First-principles data

Pt₂Te₃ [C2/m, No. 12], W_Pt defect (next to 3 Pt and 3 Te), substitution level 1/12
functional: HSE06
electronic DOS in a window of about ±0.4 eV centered on the Fermi energy: 0.251 states/eV per atom

CrWV₃ [C2/m, No. 12], (110) slab, thickness t = 8.7 Å
functional: HSE06
electronic DOS in a window of about ±0.2 eV centered on the Fermi energy: 0.650 states/eV per atom

Y₂La₉Ca [P4/mmm, No. 123], Ca_La× defect (site 1 of 4), 24-atom supercell, elemental reference states
functional: PET-OMAD-S (machine-learned potential)
ΔE_f: -0.35 eV

Mn2Zn5Ga [Pbam]
functional: LDA
electronic DOS in a window of about ±0.4 eV centered on the Fermi energy: 0.438 states/eV per atom
spin polarization near E_F: -15.45 %
largest on-site spin moment: 2.952 μ_B

Zr5Ru4Cu [P4/mmm], (101) surface, 12.6 Å film
functional: r2SCAN+SOC
remark: doubtful: it includes the strain energy of another functional's geometry
surface energy σ: 2.55 J/m2

Ca2ZnNAs [P21/m]
functional: r2SCAN
shortest interatomic contact: 1.908 Å

ordered In₀.₈₇₅Ga₀.₁₂₅As₀.₇₅Sb₀.₂₅ [Pm, No. 6], Pb_In defect (site 6 of 7), substitution level 1/14
functional: MACE-MPA-0 (machine-learned potential)
energy of substitution: 0.80 eV

BaCaFe2O6 [P4/mmm], Sr substituting for Ca, 1 in 4
functional: WC
remark: doubtful: it includes the strain energy of another functional's geometry
energy of substitution: -0.24 eV

ordered W₀.₅Mo₀.₅S₀.₂₅Te₁.₇₅ [P3m1, No. 156], v_Te× defect (site 3 of 7), 36-atom supercell, elemental reference states
functional: PBEsol
remark: doubtful: it includes the strain energy of another functional's geometry
ΔE_f: 2.59 eV

Ga₅InTe₃Se₃, Se_Te× defect (site 1 of 3) in a sheet, 36-atom supercell, elemental reference states
functional: PET-OMat-S+D3(BJ) (machine-learned potential)
ΔE_f: -0.52 eV

Mn5Si3 [P63/mcm], Sb substituting for Si, 8.33% Sb
functional: PBEsol
remark: doubtful
lattice constant a: 6.748 Å
cell parameter along the c axis: 4.609 Å
average bond length at the dopant site (11 nearest neighbors): 2.581 Å
volume change per atom: 4.564 %

ordered Cd₀.₅Hg₀.₅Te [P3m1, No. 156], In_Cd defect (site 3 of 3), substitution level 1/9
functional: PBEsol
remark: doubtful
energy of substitution: 0.52 eV

FeCr₃Mn₂O₈ [R3̄m, No. 166], Fe_Mn× defect, periodic cell with 28 atoms
functional: r2SCAN
avg. 1NN radial relaxation around the defect (+ outward, − inward): -0.052 Å
maximum change in position of a host atom: 0.066 Å

Ga6PAs5 [C2], (100) surface, 11.9 Å film
functional: LDA
remark: doubtful: it includes the strain energy of another functional's geometry
surface energy σ: 0.80 J/m2

Ti₃Zr₄N₇ [P1̄, No. 2]
functional: HISS
electronic DOS in a window of about ±0.4 eV centered on the Fermi energy: 0.286 states/eV per atom

Rh₃V [P6₃/mmc, No. 194], (0001) slab, thickness t = 6.4 Å
functional: HSE06
remark: doubtful: it includes the strain energy of another functional's geometry
surface energy σ: 2.56 J/m2

AgSrO₂ [P4/mmm, No. 123], N_O defect, substitution level 1/16
functional: PBEsol
lattice constant a: 4.164 Å
cell parameter along the c axis: 3.355 Å
average bond length at the dopant site (2 nearest neighbors): 2.032 Å
volume change per atom: 0.232 %

Nb₂Hf₂CN₃ [P2/m, No. 10], N_C× defect, 32-atom supercell, elemental reference states
functional: r2SCAN+SOC
remark: doubtful: it includes the strain energy of another functional's geometry
ΔE_f: -1.68 eV

AlPt₄Sc₂Si₃ [P4̄m2, No. 115], Sc_Pt× defect (site 3 of 3), 40-atom supercell, elemental reference states
functional: HSE06
remark: doubtful: it includes the strain energy of another functional's geometry
ΔE_f: 3.83 eV

δ-hafnium nitride, Mn_Hf defect, 12.5% Mn substitution
functional: PBEsol+DMFT
highest long-lived on-site d-electron moment in the paramagnetic (PM) phase: 4.559 μ_B
largest instantaneous d-shell magnetic moment: 4.611 μ_B

AlZn₃Ba₄ [Pmm2, No. 25]
functional: PET-OMat-S (machine-learned potential)
average volume per atom: 36.1 Å³/atom

GaY₃Se₄S₂ [P1, No. 1]
functional: MACE-MPA-0 (machine-learned potential)
polycrystalline transverse sound velocity: 2.245 km/s
Debye temperature from elastic constants: 254.2 K

BaIrO2 [Cmcm]
functional: LAK
remark: doubtful: it includes the strain energy of another functional's geometry
ΔH_f: -1.83 eV atom⁻¹

Zn₅Hg₂Se₂Te₅ [P1, No. 1]
functional: BLYP
computed largest gap near E_F: 0.212 eV
computed energy gap between occupied and unoccupied states: 0.212 eV